DFT results

1. adsorbed CHCCHCCHO on Rh(100): rev-vdW-DF2 net atoms-in-molecules (AIM) charge of the adsorbate -0.96 e, ΔΦ upon adsorption (1 adsorbate per 1.16 nm²) -0.45 eV, largest harmonic frequency of the adsorbed species 2981 cm⁻¹